Calculated properties

Cu3BN (space group P-3m1)
functional: r2SCAN
volumetric mass density: 6.59 g cm⁻³
E_hull (compound itself excluded from the hull): 52 meV atom⁻¹
E_coh per atom: 5.03 eV/atom
Fermi-level density of states: 0.18 per eV per atom

vacancy-ordered double perovskite Cs2TeCl6
functional: r²SCAN+rVV10
volumetric mass density: 3.60 g cm⁻³
E_hull (compound itself excluded from the hull): -107 meV atom⁻¹
E_coh per atom: 2.94 eV/atom
experiment: density = 3.501 g/cm³ (K2PtCl6 type, 298 K, pycnometry in toluene)

RuInGa2 (space group P42nm)
functional: r²SCAN+rVV10
volumetric mass density: 7.70 g cm⁻³
E_coh per atom: 4.14 eV/atom

CuGa (space group R3)
functional: r2SCAN
volumetric mass density: 8.11 g cm⁻³
E_coh per atom: 3.40 eV/atom
Fermi-level density of states: 0.212 per eV per atom

GeSiO4 (space group P2/c)
functional: r2SCAN
volumetric mass density: 5.45 g cm⁻³
E_hull (compound itself excluded from the hull): 124 meV atom⁻¹
E_coh per atom: 5.61 eV/atom

RbSb2O4(PO4) (space group C2/c)
functional: r2SCAN
volumetric mass density: 4.83 g cm⁻³
E_hull (compound itself excluded from the hull): -32 meV atom⁻¹
E_coh per atom: 4.59 eV/atom

PdIBr (space group I-4)
functional: r2SCAN
volumetric mass density: 5.65 g cm⁻³
E_hull (compound itself excluded from the hull): 22 meV atom⁻¹
E_coh per atom: 2.57 eV/atom

SmCu3Al4O12 (space group Im-3)
functional: r²SCAN+U
volumetric mass density: 5.86 g cm⁻³
E_hull (compound itself excluded from the hull): 12 meV atom⁻¹